{"formula": "perovskite LaLuO3", "case": "(111) film at -2% biaxial strain, space group P21/c", "xc": "r2SCAN+rVV10", "remark": "not checked against measurements", "deformation energy vs. the unstressed lattice [meV per formula unit]": 39.6, "mean biaxial stress (negative if compressive) [GPa]": -4.8}
{"formula": "GdScO₃ perovskite", "case": "epitaxial (110) film, in-plane biaxial strain of -2%, orthorhombic Pnma", "xc": "DFT (LDA)", "remark": "not checked against measurements", "deformation energy vs. the unstressed lattice [meV per formula unit]": 13.0, "mean biaxial stress (negative if compressive) [GPa]": -1.9}